formula & symmetry & system & functional & remark & result \\
\hline
hexagonal carborundum (SiC) & P6$_{3}$mc & C knock-on, polytype 4H, site: one of the inequivalent positions, coordination: 4 Si, cell: 192 atoms at 0 K, recoil direction: [0.59 -1 0.41 -0.04], angle to bonded-neighbor direction: 34°, impact parameter: 0.4 Å to C lying 3.0 Å ahead, recoil energy: 29.7 eV, one run & r2SCAN molecular dynamics & - & distance of the struck atom from its site (at 2.58 fs) 0.55 Å; distance of the struck atom from its site (at 3.63 fs) 0.75 Å; distance of the struck atom from its site (at 4.73 fs) 0.94 Å; distance of the struck atom from its site (at 7.24 fs) 1.31 Å; distance of the struck atom from its site (at 10.75 fs) 1.80 Å; distance of the struck atom from its site (at 16.13 fs) 2.45 Å \\
single Re adatom on free-standing monolayer h-BN containing a B monovacancy with its 3 edge atoms substituted by O & - & - & rev-vdW-DF2 on r2SCAN+rVV10 geometries & not checked against measurements; the top is a crossing of two electronic states; assumes that the spin changes freely & barrier to pass through the sheet from its deepest site 1.85 eV \\
reduced-density amorphous InGaZnO$_{4}$ (ρ = 5.53 g cm⁻³) & - & O atom (neighbours Zn at 1.91 Å (which has 4 O), Zn at 2.04 Å (4 O), In at 2.18 Å (6 O), In at 2.25 Å (5 O)), quenched structure 1, no defects & r2SCAN & not checked against measurements; a learned potential made the glass & initial-state O 1s binding-energy shift (relative to its element's mean in the defect-free film) -0.31 eV \\
the reaction BF3* → BF2* + F* on Mo(111) & - & - & RPBE//rev-vdW-DF2 & not checked against measurements & reaction energy (each species adsorbed separately) 0.00 eV \\
low quartz (silicon(IV) oxide) & - & gallium substitutional on silicon, charge +1, spin 1, about C1 symmetry, nucleus: O with 2 Si at 1.59 to 1.64 Å, 2.48 Å from the atom with the most spin & HSE06 & HSE06, which gave the structure, may spread the hole too far; the sign means little, as η is near 1 & quadrupole coupling eQVzz/h of ¹⁷O -4.85 MHz; field-gradient asymmetry η 0.97 \\
ferroelectric orthorhombic hafnium(IV) oxide & - & rhenium substitutional on hafnium & r2SCAN & the spin is unsure & unpaired electrons (charge -3) 0.0; local moment on the Re atom (charge +2, in its PAW sphere) 0.80 μB; local moment on the Re atom (charge +1, in its PAW sphere) 1.63 μB; local moment on the Re atom (charge 0, in its PAW sphere) 2.49 μB; local moment on the Re atom (charge -1, in its PAW sphere) 1.77 μB; local moment on the Re atom (charge -2, in its PAW sphere) 0.92 μB \\
aqueous cleavage of the Si-N bond of Si(NH2)2F-NHSiH3 (a cluster model of silicon nitride) by acetic acid & - & with 3 extra explicit water molecules and 1 M etchant, via an associative route & PBE0-D3(BJ)/SMD//B3LYP-D4 & this method missed its lab check & Gibbs energy of the fourth transition state relative to the separated reactants (Si-O forms, 25 °C) -8.7 kJ/mol; Gibbs energy of the fourth intermediate relative to the separated reactants (adduct, 25 °C) -39.6 kJ/mol; Gibbs energy of the fifth intermediate relative to the separated reactants (adduct, 25 °C) -8.0 kJ/mol; Gibbs energy of the sixth transition state relative to the separated reactants (H transfer, 25 °C) -6.0 kJ/mol; Gibbs energy of the sixth intermediate relative to the separated reactants (adduct, 25 °C) -7.4 kJ/mol; Gibbs energy of the seventh transition state relative to the separated reactants (Si-N breaks, 25 °C) 9.6 kJ/mol \\
dimer-reconstructed Si(100)-(2×1) surface with each dimer atom capped by one H & - & etch step (*Si)2(*SiH)SiH + F2(g) → (*Si)2SiHF + *SiHF (F2 breaking the Si-Si dimer bond), lateral cell area of 1.18 nm² & rev-vdW-DF2//r2SCAN+rVV10 & not checked against measurements & reaction energy (from the separated reactants to the product) -7.50 eV; reaction energy (from the separated reactants to the product, at the best site found) -7.57 eV \\